| Formula | Symmetry | Functional | Result | experiment |
|---|---|---|---|---|
| Ca2Ba2P2O | No. 139 | r2SCAN meta-GGA | elastic constant C33 91.63 GPa; elastic constant C44 24.92 GPa; Poisson's ratio (Hill average) 0.228; longitudinal speed of sound in a polycrystal 5.010 km/s; transverse speed of sound in a polycrystal 2.975 km/s; elastic Debye temperature 331.8 K | - |
| TiTaSi | No. 127 | DFT (PBEsol) | elastic constant C33 340.1 GPa; elastic constant C44 154.4 GPa; Poisson's ratio (Hill average) 0.223; longitudinal speed of sound in a polycrystal 6.236 km/s; transverse speed of sound in a polycrystal 3.722 km/s; elastic Debye temperature 492.7 K | - |
| PtSrBa | No. 156 | DFT (PBEsol) | elastic constant C33 21.36 GPa; elastic constant C44 4.32 GPa; Poisson's ratio (Hill average) 0.313; longitudinal speed of sound in a polycrystal 2.159 km/s; transverse speed of sound in a polycrystal 1.126 km/s; elastic Debye temperature 109.6 K | - |
| RuCaO3 | No. 182 | N12 | elastic constant C33 381.8 GPa; elastic constant C44 54.69 GPa; Poisson's ratio (Hill average) 0.294; longitudinal speed of sound in a polycrystal 6.317 km/s; transverse speed of sound in a polycrystal 3.413 km/s; elastic Debye temperature 481.1 K | RuCaO3 (Pnma): Debye temperature 370 K (calorimetric, from low-temperature T^3 term, 3 to 10 K) |
| Hf2S | No. 164 | r2SCAN meta-GGA | elastic constant C33 222.4 GPa; elastic constant C44 100.4 GPa; Poisson's ratio (Hill average) 0.292; longitudinal speed of sound in a polycrystal 4.520 km/s; transverse speed of sound in a polycrystal 2.451 km/s; elastic Debye temperature 303.5 K | - |
| CuRb5Sb2 | No. 166 | DFT (PBEsol) | elastic constant C33 40.07 GPa; elastic constant C44 2.01 GPa; Poisson's ratio (Hill average) 0.349; longitudinal speed of sound in a polycrystal 2.375 km/s; transverse speed of sound in a polycrystal 1.144 km/s; elastic Debye temperature 113.1 K | - |
| Ag3AuPt2 | No. 164 | DFT (PBEsol) | elastic constant C33 264.0 GPa; elastic constant C44 35.90 GPa; Poisson's ratio (Hill average) 0.355; longitudinal speed of sound in a polycrystal 4.041 km/s; transverse speed of sound in a polycrystal 1.914 km/s; elastic Debye temperature 254.6 K | - |
| Pd3Nb | No. 194 | r2SCAN meta-GGA | elastic constant C33 349.6 GPa; elastic constant C44 61.03 GPa; Poisson's ratio (Hill average) 0.322; longitudinal speed of sound in a polycrystal 5.422 km/s; transverse speed of sound in a polycrystal 2.779 km/s; elastic Debye temperature 373.3 K | - |
| YCuZn | P-62m | DFT (PBEsol) | elastic constant C33 113.0 GPa; elastic constant C44 51.85 GPa; Poisson's ratio (Hill average) 0.325; longitudinal speed of sound in a polycrystal 4.461 km/s; transverse speed of sound in a polycrystal 2.272 km/s; elastic Debye temperature 289.2 K | - |
| Ga2V3TaC2 | No. 156 | HSE06 hybrid DFT | elastic constant C33 322.9 GPa; elastic constant C44 155.7 GPa; Poisson's ratio (Hill average) 0.228 | - |
| SnC5Si2 | No. 82 | DFT (PBEsol) | elastic constant C33 398.7 GPa; elastic constant C44 213.0 GPa; highest zone-centre vibration of the computed cell 892.3 cm⁻¹; Poisson's ratio (Hill average) 0.194; Vickers hardness (empirical estimate) 26.00 GPa; longitudinal speed of sound in a polycrystal 9.743 km/s | - |
| CdTiTeO6 | P312 | DFT (PBEsol) | elastic constant C33 132.7 GPa; elastic constant C44 33.98 GPa; Poisson's ratio (Hill average) 0.330; longitudinal speed of sound in a polycrystal 5.671 km/s; transverse speed of sound in a polycrystal 2.855 km/s; elastic Debye temperature 413.1 K | - |
| CuNb5 | No. 123 | DFT (PBEsol) | elastic constant C33 264.9 GPa; elastic constant C44 30.61 GPa; Poisson's ratio (Hill average) 0.393; longitudinal speed of sound in a polycrystal 5.182 km/s; transverse speed of sound in a polycrystal 2.177 km/s; elastic Debye temperature 287.7 K | - |
| In2AuCoSb2 | R-3m | DFT (PBEsol) | elastic constant C33 129.5 GPa; elastic constant C44 28.78 GPa; Poisson's ratio (Hill average) 0.354; longitudinal speed of sound in a polycrystal 3.722 km/s; transverse speed of sound in a polycrystal 1.770 km/s; elastic Debye temperature 212.0 K | - |
| SiSbSe3 | No. 148 | rVV10 | elastic constant C33 33.53 GPa; elastic constant C44 10.05 GPa; Poisson's ratio (Hill average) 0.292 | - |
| Rb2LiIrH6 | P-3m1 | DFT (PBEsol) | elastic constant C33 63.94 GPa; elastic constant C44 4.30 GPa; Poisson's ratio (Hill average) 0.250 | - |